compound & space group & case & theory & remark & formation energy from the elements [eV per atom] \\
\hline
InGa$_2$AsSb$_2$ & Imm2 & - & rMS-RPBEl & doubtful: it includes the strain energy of another functional's geometry & -0.17 \\
HfTa5Ir10 & P2/m & - & HSE06 & doubtful: it includes the strain energy of another functional's geometry & -0.78 \\
TaCo & Cmcm & - & SOGGA & doubtful: it includes the strain energy of another functional's geometry & -0.21 \\
Ga$_8$P$_2$As$_4$BiSb & I$\bar{4}$2m & - & PBEsol & - & -0.22 \\
Mg$_2$ZnCdS$_4$ & Cm & - & PBEsol & - & -1.05 \\
SrBiVO5 & P-1 & - & MS1 & doubtful: it includes the strain energy of another functional's geometry & -2.39 \\
ScRh4Ga3 & R-3m & - & PET-OMat-S (machine-learned potential) & - & -0.82 \\
PtVMoSe$_6$ & Cm & two-dimensional crystal, 1L & rMS-RPBEl & doubtful: it includes the strain energy of another functional's geometry & -0.46 \\
Ru4PdSi5 & P4/mmm & - & LDA & doubtful: it includes the strain energy of another functional's geometry & -0.59 \\
RuPb8 & P-62m & - & HSE06 & - & 0.07 \\
SrRhAs & P2$_1$3 & - & MACE-MPA-0 (machine-learned potential) & - & -0.83 \\
Ti$_6$PdSb & Pm$\bar{3}$ & - & r2SCAN-L & - & -0.34 \\
Cu$_2$Pd$_8$Pt & C2/m & - & MACE-MPA-0 (machine-learned potential) & - & -0.05 \\
Ca3Y & P4/nmm & - & PBEsol & - & 0.03 \\
La$_2$IrPd & P2$_1$/m & - & PET-MAD-S 1.6 (machine-learned potential) & - & -0.84 \\
TaSe$_3$ & P2$_1$/m & two-dimensional crystal, 1L & r2SCAN+D3(BJ) & - & -0.68 \\
Ta$_4$W$_2$Mo$_3$ & P$\bar{3}$m1 & - & SevenNet-l3i5 (machine-learned potential) & - & -0.18 \\
CdHg2S3 & Imm2 & - & PET-OMat-S (machine-learned potential) & - & -0.30 \\
Ru$_3$Ni & P$\bar{6}$m2 & - & r²SCAN & - & 0.09 \\
tolovkite (IrSbS) & P2$_1$3 & - & HSE06 & - & -0.68 \\
TiRu$_3$Al$_2$ & P$\bar{3}$m1 & - & PET-OMat-S (machine-learned potential) & - & -0.71 \\
Fe$_4$CoPt$_2$Ni & P4mm & - & HSE06 & doubtful: it includes the strain energy of another functional's geometry & -0.39 \\
Ca$_2$Ni$_2$GaC & Immm & - & r²SCAN & - & -0.38 \\
Cu$_2$GeSTe$_2$ & Imm2 & - & r2SCAN+SOC & doubtful: it includes the strain energy of another functional's geometry & -0.18 \\